Simulation summary

[B3LYP-D4/C-PCM] second transition state in the aqueous cleavage of the Si-O bond of Si(OH)-O at a corner of the cage Si4O6, whose other corners bear H (a cluster model of SiO2) by H3PO4, 3 further explicit waters, etchant at 1 mol/L, associative path; at this point: Si-O breaks and H transfer: Si–O distance to the leaving group = 2.166 Å, absolute value of the imaginary frequency = 213 cm⁻¹
[PBEsol on r2SCAN+rVV10 geometries] substrate-free HfO2 film with a thickness of 6 cation layers, cut parallel to the (001) plane of the polar Pca21 crystal, c as the polar axis, per 1×2 cell of area 52 Å²: 1 Mg replacing Hf in the innermost layers, 1 O missing, negative surface decorated with 2 H⁺ and positive surface with as many OH⁻ (remark: not checked against measurements; the doped film is only metastable; includes a lasting rearrangement of the host; includes a rearrangement of a face): magnesium dissolution energy (rock-salt MgO in, monoclinic HfO2 out) = 0.330 eV per Mg
[r2SCAN+rVV10] amorphous SiO2 with 4.1 OH per nm², band of the bend of OH bonded to Si (mixed with the Si-O stretch of OH bonded to Si; motion of the slab's own bonds; the 3rd highest in wavenumber of 3 such; 3 modes per cell), 1.5 nm² cell (remark: not checked against measurements; one small patch, and a learned potential made the glass; less sure, as it couples to atoms that were held): infrared intensity I⊥ (per cell, field perpendicular to the surface plane) = 120 km/mol
[HSE] h-boron nitride, missing B atom, at the measured lattice, charge 0, spin 1/2, about C2v symmetry, nucleus: N with 3 B at 1.44 to 1.45 Å, 2.38 Å from the atom with the most spin, mean of 4 alike (remark: may be spin-contaminated): a_iso(¹⁴N) = 12.9 MHz, ¹⁴N anisotropic hyperfine constant b (A∥ = a + 2b) = 2.72 MHz, net spin within the atom's Voronoi cell = 0.042 electrons, local s-channel spin population (PAW-sphere projection) = 0.005 electrons, local p-channel spin population (PAW-sphere projection) = 0.032 electrons
[HSE06 on r2SCAN geometries] barium titanate in P4mm, No. 99, tetragonal perovskite, shear loading on (011) toward [100] with all other stresses fully relaxed (remark: in r2SCAN the structure is unstable, or nearly so, even before it's strained; on a coarse k-mesh that may miss the band edges): Eg at the highest stress reached with r2SCAN = 4.48 eV
[r²SCAN] amorphous In-Ga oxide (In:Ga = 1:1), O atom (bonded to 1 In and 2 Ga; 3.28 Å from the defect) at an O vacancy with one H 3.3 Å away (charge -1; as H on metal; the missing O was bonded to 1 In and 2 Ga; the metals nearest to the vacant site are In at 1.5 Å, Ga at 1.7 Å, Ga at 2.7 Å, Ga at 3.5 Å and In at 3.7 Å) (remark: such values missed their lab check; a learned potential made the glass; metals trap two of the electrons, and in HSE06 such forms are almost never as stable as charge +1): C_Q (e²qQ/h) of ¹⁷O = 5.15 MHz, asymmetry parameter η of the electric field gradient tensor = 0.73
[LAK ΔSCF on r2SCAN geometries] amorphous In-Ga-Zn oxide (In:Ga:Zn = 2:2:1), Zn atom (neighbours O at 1.85, 1.93, 2.03 and 2.15 Å; nearest metal Ga at 2.71 Å; 2.89 Å from the defect) at interstitial H (charge +1; as a hydroxyl; nearest metals In at 2.7 Å, Zn at 2.9 Å, In at 3.0 Å, Zn at 3.0 Å and In at 3.0 Å) (remark: not checked against measurements; a learned potential made the glass; includes a lasting rearrangement of the glass; without the cell's charged background, about 0.2 eV higher per unit of positive charge): ΔEB(Zn 2p) with respect to the pristine-film Zn average = 0.44 eV
[HSE] a Ge dangling bond (backed by two Ge and one O) with added SH near the interface of HfO2 on Ge(001), 0.3 Å into the Ge from interface 2, the lower (001) face of Ge against HfO2 (remark: one site in one model; the site was built around H, so may be tight; a lower structure may be missing; a nearby site is lower; a lower state of another sort isn't counted; not checked against measurements): passivation reaction energy (negative if exothermic) exchanging atoms with orthorhombic S8 and H2 molecules (Fermi level at mid-gap of Ge) = 0.19 eV, passivation energy with H2S, releasing 1/2 H2 (negative if exothermic, Fermi level at Ge midgap) = 0.62 eV
[r²SCAN] monoclinic HfO2 in P21/c, Nb on Hf's site next to interstitial O, in its lowest form at each charge (remark: not checked against measurements): E(-1/-2) - E_VBM = 3.61 eV, dε(-1/-2)/dP, referenced to the VBM = 25 meV/GPa, pressure coefficient of the depth of the (-1/-2) charge transition level below the conduction band edge = -19 meV/GPa
[PBEsol on HSE06 geometries] 4H-silicon carbide in P63mc, No. 186, Au substituting for Si, 4H polytype, charge +1, spin 1, on the hexagonal site of Si, about Cs symmetry, nucleus: Au with 4 C at 2.09 to 2.14 Å, part of the defect, 2.14 Å from the atom with the most spin (remark: transition-metal guests' couplings missed their lab check; the ground state is unsure; the orbital term is left out, and may be large): isotropic HFCC of gold-197 = -33.5 MHz, dipolar part T of the ¹⁹⁷Au hyperfine coupling (A∥ = a_iso + 2T) = -8.91 MHz
[r2SCAN+rVV10 + harmonic transition-state theory on rescaled rev-vdW-DF2 geometries and vibrations] C diffusion toward the bulk at the Ru(10-11) surface, C coverage 1.5 atoms/nm², from the most stable surface site to the most stable subsurface site up to 2.15 Å deep (remark: the same calculation in rev-vdW-DF2 missed its lab check): log10 k (k in s⁻¹) at 200 °C = -5.7, log10 k (k in s⁻¹) at 300 °C = -2.3, log10 k (k in s⁻¹) at 400 °C = 0.0
[r²SCAN] zinc-blende GaAs in F-43m, B on Ga's site next to interstitial H, charge +1, Cs symmetry, local vibrational mode: the 3rd highest of 6 (remark: the structure may be metastable in r2SCAN): change in harmonic wavenumber when the defect's boron-11 atom is replaced by boron-10 = 23.8 cm⁻¹
[r2SCAN+rVV10] Ge(110), with one H on each top Ge atom, etch step (*Ge)(*GeH)2Ge(OH) + HF(g) → (*GeH)2GeF(OH) + *GeH (HF breaking the Ge-Ge back bond), 1.36 nm² cell (remark: this method missed its lab check on barriers): ΔE‡ relative to the adsorbed reactants = 1.86 eV, saddle-point energy relative to the separated-reactant asymptote = 1.31 eV, Ea,rev = 1.35 eV
[r2SCAN on r2SCAN+rVV10 geometries] HfS2 (P-3m1) with 2.08% V substitution for Hf (3.1×10²⁰ cm⁻³), layered bulk, neutral dopants in a periodic supercell, undoped r2SCAN+rVV10 lattice parameters, without SOC (remark: not checked against measurements): majority-spin V d level center in the VB relative to the VBM = -0.13 eV, bottom of the majority-spin V d level in the valence band (above the valence band edge) = -0.19 eV, upper edge of the majority-spin V d band in the valence band, relative to the VBM = -0.08 eV, occupancy of the spin-majority V-derived d level in the VB = 100 %, share on V of the majority-spin V d level in the valence band = 52 %
[dielectric-dependent range-separated hybrid r2SCAN] free-standing 2H-WSe2 monolayer with an adsorbed Nb atom (remark: a charge is only barely stable): equilibrium charge state at midgap = 0.00 e, highest accessible stable charge state q = 2 e, most negative thermodynamically stable charge = -1 e
[r2SCAN ΔSCF on r2SCAN+rVV10 geometries] Al2O3(1-102) (α phase, clean surface), Cl atom (bonded to Hf) of intact adsorbed HfCl4, adsorbed at a surface density of 0.82 × 10¹⁴ per cm² (remark: its lab check passed, but had no case like this): Cl 2p3/2 core-level binding energy (CLBE, from the surface's pre-adsorption vacuum level, aligned to one measured peak) = 203.46 eV
[r²SCAN] amorphous-phase Ga2O3, O atom (bonded to 3 Ga; 3.49 Å from the defect) at interstitial H (charge -1; as H on metal; nearest metals Ga at 1.6 Å, Ga at 2.3 Å, Ga at 3.0 Å, Ga at 3.1 Å and Ga at 3.2 Å) (remark: such values missed their lab check; a learned potential made the glass; usually not the lowest form at this charge): C_Q (e²qQ/h) of ¹⁷O = 2.30 MHz, asymmetry parameter η of the electric field gradient tensor = 0.32
[DD-PBE0 on HSE06 geometries] gallium phosphide, H in an interstitial position neighboring Zn substituting for Ga, charge -1, spin 1/2, about Cs symmetry, nucleus: Ga with 4 P at 2.37 to 2.58 Å, with the most spin (remark: this charge is never the stable one): net spin within the atom's Voronoi cell = 0.249 electrons
[r2SCAN+rVV10] pristine NbN(100) surface, removal of one surface atom as Nb(g), surface unit cell of 0.78 nm² (remark: not checked against measurements; an upper bound): removal energy of the most easily removed site found, with surface species providing any ligands = 8.64 eV
[r2SCAN+rVV10 + harmonic transition-state theory on rescaled r2SCAN geometries and vibrations] palladium silicide in P-62m, No. 189, B_i diffusion, highest-D direction, near-isotropic, exposed to B2H6 and H2 each at 1 bar, Henrian behavior and no compound precipitation assumed (remark: not checked against measurements; beyond the dilute limit, so only a formal value): log₁₀ of the permeability Φ (atoms m⁻¹ s⁻¹) at 400 °C = 11.5, log₁₀ of the permeability Φ (atoms m⁻¹ s⁻¹) at 800 °C = 17.7
[r²SCAN] TiAlN2 in I41/amd, No. 141, Cr_i diffusion, alloy with ordered site occupancies: net Bader charge of the Cr atom in the transition state = 0.49 e, local magnetic moment on Cr in the transition state = 1.18 μB, relaxation volume at the saddle point = 19.1 Å³, nearest chromium-nitrogen distance at the transition state = 1.85 Å, nearest chromium-aluminum distance at the transition state = 2.02 Å, nearest chromium-titanium distance at the transition state = 2.11 Å
[HSE06 on r2SCAN geometries] amorphous oxide of In and Zn in the atomic ratio 1:2, Zn atom (bonded to 4 O; 3.62 Å from the defect) at an O vacancy holding two H (charge +2; as one H on metal and a hydroxyl; the missing O was bonded to 1 In and 3 Zn; nearest metals Zn at 1.9 Å, Zn at 2.0 Å, In at 2.2 Å, Zn at 2.2 Å and Zn at 2.8 Å) (remark: such values missed their lab check; a learned potential made the glass): C_Q(⁶⁷Zn) = -9.9 MHz
[rev-vdW-DF2] bare RuAl(110), ordered monolayer of the amine C4H11N (R-NH2 → RNH2*, R = butyl), 3.19 molecules per nm², 2 per cell (remark: this kind of calculation missed its lab check; r2SCAN+rVV10's magnetism here may be an artefact; such tilts were far too large): average inclination of the tails to the substrate normal = 60 degrees
[r2SCAN ΔSCF on r2SCAN+rVV10 geometries] bare W(110), Cl atom (bonded to 3 W of the surface) of the adsorbed product of the step AlCl3 → AlCl2* + Cl*, coverage 0.88 per nm² (remark: not checked against measurements; the product may have lower forms): Cl 2p3/2 binding energy shift relative to Cl bonded to Al in gas-phase AlCl3 (work function of the adsorbate-free surface added) = -1.94 eV, Cl 2p3/2 BE shift, initial-state part (adsorbate-free surface WF added, reference: Cl bonded to Al in gas-phase AlCl3) = 1.49 eV, electronic relaxation part of the work-function-corrected chlorine 2p3/2 XPS shift vs. Cl attached to Al in AlCl3 vapour (Φ of the adsorbate-free surface added) = -3.43 eV